Compound, Symmetry, Case, Theory, Remark, Result
tetragonal ZnYCdCa, No. 99, lattice fixed to that of CaMgYZn, LAK, -, electronic density of states near the Fermi level (within about 0.2 eV) 0.625 states/eV per atom; average band velocity magnitude at EF 4.366 10⁵ m/s
cubic Ni5Nb, No. 216, external pressure of 2 GPa, DFT-PBEsol, -, electronic density of states near the Fermi level (within about 0.2 eV) 0.762 states/eV per atom
Re5Ga, Cmmm, -, rev-vdW-DF2, -, electronic density of states near the Fermi level (within about 0.2 eV) 0.991 states/eV per atom
BaSrCuAg, F-43m, on the lattice of BaSrPdAg, DFT-HSE06, -, electronic density of states near the Fermi level (within about 0.2 eV) 0.698 states/eV per atom; average band velocity magnitude at EF 5.228 10⁵ m/s
rhombohedral Ga2S2Te, No. 160, -, LAK, -, electronic density of states near the Fermi level (within about 0.2 eV) 0.230 states/eV per atom
hexagonal GaAg2Ti, No. 194, -, DFT-PBEsol, -, electronic density of states near the Fermi level (within about 0.2 eV) 0.635 states/eV per atom; Hill shear modulus 41.47 GPa; polycrystalline Young's modulus (Hill) 111.8 GPa; C11 181.9 GPa; C12 112.9 GPa; C13 76.73 GPa
cubic SnNiIn, No. 216, -, LDA (VWN), -, electronic density of states near the Fermi level (within about 0.2 eV) 0.393 states/eV per atom; average band velocity magnitude at EF 8.811 10⁵ m/s
Cd4SeTe3, Cmmm, on the lattice of Ca4SeTe3, r²SCAN+SOC, -, electronic density of states near the Fermi level (within about 0.2 eV) 0.406 states/eV per atom
monoclinic Ni2FeTe4, No. 12, -, DFT-r2SCAN, -, electronic density of states near the Fermi level (within about 0.2 eV) 0.704 states/eV per atom
1T-NbSe2, -, -, vdW-DF-cx, -, electronic density of states near the Fermi level (within about 0.2 eV) 0.596 states/eV per atom; average band velocity magnitude at EF 4.671 10⁵ m/s
monoclinic ordered Sn0.875Ge0.125, No. 8, external pressure of 2 GPa, DFT-HSE06, -, electronic density of states near the Fermi level (within about 0.2 eV) 0.027 states/eV per atom
orthorhombic Ge3Pb2C3, No. 42, -, DFT (LDA), -, electronic density of states near the Fermi level (within about 0.2 eV) 0.035 states/eV per atom
orthorhombic Ga4NP2Sb, No. 25, -, DFT-PBEsol, -, electronic density of states near the Fermi level (within about 0.2 eV) 0.176 states/eV per atom
NbPt2S2Se4, P3m1, -, r²SCAN+rVV10, -, electronic density of states near the Fermi level (within about 0.2 eV) 0.326 states/eV per atom
hexagonal Al3AuY3Ge2, No. 189, -, optB88-vdW, -, electronic density of states near the Fermi level (within about 0.2 eV) 0.491 states/eV per atom
orthorhombic CuLaCa, No. 63, lattice fixed to that of CaLaNi, DFT-HSE06, -, electronic density of states near the Fermi level (within about 0.2 eV) 0.801 states/eV per atom
orthorhombic Cu2GeSe3, -, "biaxial ε∥ = -1%, (010) plane", DFT (LDA), -, electronic density of states near the Fermi level (within about 0.2 eV) 0.139 states/eV per atom
hexagonal TiTe, No. 187, -, DFT (LDA), -, electronic density of states near the Fermi level (within about 0.2 eV) 0.288 states/eV per atom; average band velocity magnitude at EF 1.969 10⁵ m/s
cubic ordered Ga0.75Al0.25, No. 221, -, DFT (LDA), -, electronic density of states near the Fermi level (within about 0.2 eV) 0.413 states/eV per atom
rhombohedral Al3ZnHf2, No. 166, -, DFT-HSE06, -, electronic density of states near the Fermi level (within about 0.2 eV) 0.294 states/eV per atom
tetragonal ZrY2As3, No. 139, -, DFT-PBEsol, -, electronic density of states near the Fermi level (within about 0.2 eV) 0.289 states/eV per atom; Hill shear modulus 61.60 GPa; polycrystalline Young's modulus (Hill) 152.4 GPa; C11 172.1 GPa; C12 91.41 GPa; C13 24.48 GPa
orthorhombic Si3Al5, No. 65, lattice fixed to that of Ga3Al5, DFT-HSE06, doubtful: it relaxed to a cell whose proportions differ from the given one's by over 8%, electronic density of states near the Fermi level (within about 0.2 eV) 0.390 states/eV per atom
Co3N, P6322, -, HISS, doubtful: the cell isn't fully relaxed, electronic density of states near the Fermi level (within about 0.2 eV) 0.263 states/eV per atom; spin polarization P close to the Fermi level -35.04 %; maximum local spin moment 2.180 μB
Sr2Ir2InSi, P4mm, -, r²SCAN+SOC, -, electronic density of states near the Fermi level (within about 0.2 eV) 0.457 states/eV per atom